DFT results

Task: estimate the r²SCAN+U result for Mg4VO5 (space group I4/m, tetragonal) (temperature: 300) (remark: without scattering by spins).
Answer: lattice thermal conductivity along the most conductive direction at room temperature (BTE, r2SCAN+U) 33.99 W/(m·K), orientation-averaged κ_ph at room temperature with all elements monoisotopic (Boltzmann transport, r2SCAN with a Hubbard U correction) 35.03 W/(m·K), κ_ph,a (300 K, r2SCAN+U BTE) 32.97 W/(m·K), lattice thermal conductivity along the b axis at room temperature (BTE, r2SCAN+U) 32.97 W/(m·K) and κ_ph ∥ c (300 K, BTE, r2SCAN with Hubbard U) 33.99 W/(m·K)